{"compound": "YbLuAu₂", "space_group": "Fm3̄m", "method": "GGA-PBE", "net spin moment [μB/atom]": 0.00}